formula  symmetry  functional  remark  top zone-centre optical mode [1/cm]
MnF4  P21/c  r2SCAN+U+rVV10  without LO-TO splitting  766
Ba7Sc6Al2O19  P63/mmc  r²SCAN  has imaginary modes; without LO-TO splitting  1011